Computed values

Task: estimate the r²SCAN result for monoclinic InNaSi₂O₆ in C2/c.
Answer: electron band mass 0.45 mₑ

Task: estimate the r2SCAN+U result for orthorhombic Ti₄Nd₃O₁₂ in Pnma.
Answer: electron band mass 2.20 mₑ

Q: What does r²SCAN give for monoclinic IrCdSr₂O₆ in P2₁/c?
A: The electron band mass is 4.70 mₑ.

Q: What does r2SCAN+rVV10 give for orthorhombic C₁₂H₁₂CdO₆ in C222₁?
A: The electron band mass is 3.30 mₑ.

Q: What does r²SCAN give for trigonal Zn₂LiK₃H₈ in P-3m1?
A: The electron band mass is 0.58 mₑ.

Q: What does r²SCAN give for monoclinic AlSeO₄F in C2/c?
A: The electron band mass is 0.59 mₑ.

Q: What does r2SCAN+rVV10 give for monoclinic GeNTe in C2/m?
A: The electron band mass is 0.12 mₑ.

Q: What does r²SCAN give for NaLiNb2Se4 in P-3m1?
A: The electron band mass is 0.64 mₑ.

Task: estimate the r²SCAN result for monoclinic AlH₂P₃O₁₀ in P2₁/c.
Answer: electron band mass 0.53 mₑ

Q: What does r2SCAN+rVV10 give for hexagonal indium monosulfide (InS) in P-6m2?
A: The electron band mass is 0.19 mₑ.
Experimentally, InS (orthorhombic, Pnnm) has an electron mass of 0.4 m_e.

Task: estimate the r2SCAN+rVV10 result for β-ammonium carbamate (NH₄CH₂O₂N).
Answer: electron band mass 0.66 mₑ

Task: estimate the r2SCAN+rVV10 result for orthorhombic C₆H₉NO₃ in Pca2₁.
Answer: electron band mass 7.20 mₑ